tetragonal ordered Hf₀.₅Zr₀.₅O₂ in P4̄m2, #115 was studied in GGA-PBE, where its a-axis lattice constant equals 3.605 Å, its c-axis lattice parameter equals 5.255 Å, its ρ_calc equals 8.113 g cm⁻³, its mean NN distance equals 2.072 Å, its shortest Hf–neighbor distance in the first coordination shell equals 2.067 Å and its longest Hf bond length in the first coordination shell equals 2.067 Å.
cubic manganese aluminum silicide Mn₄Al₁₃Si₄ in F4̄3m, #216 was studied in GGA-PBE, where its a-axis lattice constant equals 10.80 Å.
Within GGA-PBE, orthorhombic silver lithium tantalum oxide AgLiTa₂O₆ in Cmmm, #65 is found to have an a-axis lattice constant of 7.789 Å, a unit cell dimension b of 7.829 Å, a c-axis lattice parameter of 3.976 Å, a ρ_calc of 7.845 g cm⁻³, a mean NN distance of 2.095 Å and a shortest Ag–neighbor distance in the first coordination shell of 2.512 Å.
Within GGA-PBE, monoclinic V₂In₂O₃S₃ in C2, #5 (ISPIN = 1) is found to have an a-axis lattice constant of 10.54 Å, a unit cell dimension b of 5.805 Å, a c-axis lattice parameter of 6.228 Å, a ρ_calc of 4.734 g cm⁻³ and a mean NN distance of 2.127 Å.
Within GGA-PBE, trigonal zirconium tantalum niobium nitride ZrTa₃Nb₄N₈ in P3m1, #156 (+1.5% isotropic strain within the (0001) plane) is found to have an a-axis lattice constant of 3.043 Å, a c-axis lattice parameter of 22.19 Å, a ρ_calc of 10.43 g cm⁻³, a mean NN distance of 2.225 Å, a shortest Nb–neighbor distance in the first coordination shell of 2.197 Å and a longest Nb bond length in the first coordination shell of 2.253 Å.
Ba2CuSe3 in P-6 was studied in GGA-PBEsol, where its a-axis lattice constant equals 7.391 Å, its c-axis lattice parameter equals 4.882 Å, its ρ_calc equals 4.135 g cm⁻³ and its mean NN distance equals 2.589 Å.
rutile HfO₂ was studied in GGA-PBE, where its a-axis lattice constant equals 4.876 Å, its c-axis lattice parameter equals 3.240 Å, its ρ_calc equals 9.075 g cm⁻³, its mean NN distance equals 2.104 Å, its shortest O–neighbor distance in the first coordination shell equals 2.104 Å and its longest O bond length in the first coordination shell equals 2.106 Å. In the lab, HfO2 (phase not stated) shows a density of 10.2 g/cm³.
monoclinic Se in C2/m, #12 (external pressure of 2 GPa) was studied in r²SCAN, where its a-axis lattice constant equals 6.800 Å, its unit cell dimension b equals 3.772 Å, its c-axis lattice parameter equals 5.186 Å, its ρ_calc equals 5.919 g cm⁻³, its mean NN distance equals 2.636 Å and its shortest Se–neighbor distance in the first coordination shell equals 2.614 Å. Experiment gives Se (phase not stated) at ambient pressure a density of 4.82 g/cm³ (given as specific gravity).
A sheet of BiTaSe4 was studied in GGA-PBE, where its a-axis lattice constant equals 3.638 Å, its unit cell dimension b equals 6.869 Å, its mean NN distance equals 2.639 Å, its separation of the outermost nuclei along the surface normal equals 3.469 Å, its shortest Ta–neighbor distance in the first coordination shell equals 2.506 Å and its longest Ta bond length in the first coordination shell equals 2.675 Å.
Within r²SCAN, PtNi2Al3 in Fmm2 (+2.4% uniaxial strain along [100]) is found to have an a-axis lattice constant of 4.852 Å, a unit cell dimension b of 8.227 Å, a c-axis lattice parameter of 8.117 Å, a ρ_calc of 8.065 g cm⁻³, a mean NN distance of 2.434 Å and a shortest Al–neighbor distance in the first coordination shell of 2.424 Å.
Within GGA-PBEsol, CdZn3S3Se in Pm (+0.5% biaxial strain in the (001) plane) is found to have an a-axis lattice constant of 6.469 Å, a unit cell dimension b of 3.923 Å, a c-axis lattice parameter of 6.760 Å, a ρ_calc of 4.683 g cm⁻³, a mean NN distance of 2.360 Å and a shortest Zn–neighbor distance in the first coordination shell of 2.305 Å.
Within GGA-PBEsol, orthorhombic WV₂CN₂ in Amm2, #38 is found to have an a-axis lattice constant of 2.714 Å, a unit cell dimension b of 2.798 Å, a c-axis lattice parameter of 14.37 Å, a ρ_calc of 9.908 g cm⁻³, a mean NN distance of 2.090 Å and a shortest V–neighbor distance in the first coordination shell of 2.066 Å.
Within GGA-PBE, trigonal manganese zinc sulfide MnZn₄S₅ in P3m1, #156 is found to have an a-axis lattice constant of 3.864 Å, a c-axis lattice parameter of 31.73 Å, a ρ_calc of 3.859 g cm⁻³ and a mean NN distance of 2.363 Å.
hexagonal ordered W₀.₅Mo₀.₅N in P6₃/mmc, #194 (uniaxial [0001] strain of +1.5%) was studied in GGA-PBEsol, where its a-axis lattice constant equals 2.821 Å, its c-axis lattice parameter equals 11.60 Å, its ρ_calc equals 12.79 g cm⁻³, its mean NN distance equals 2.168 Å, its shortest W–neighbor distance in the first coordination shell equals 2.206 Å and its longest W bond length in the first coordination shell equals 2.206 Å.
cubic perovskite TlCsCl₃ in Fm3̄m, #225 was studied in DFT-LDA, where its a-axis lattice constant equals 10.81 Å, its ρ_calc equals 4.663 g cm⁻³ and its mean NN distance equals 2.852 Å.
Within GGA-PBE, tetragonal barium titanium lead oxide Ba₂TiPbO₆ in P4/mmm, #123 (external pressure of 15 GPa) is found to have an a-axis lattice constant of 4.065 Å, a c-axis lattice parameter of 8.077 Å, a ρ_calc of 7.784 g cm⁻³, a mean NN distance of 2.141 Å, a shortest O–neighbor distance in the first coordination shell of 1.884 Å and a longest O bond length in the first coordination shell of 2.033 Å.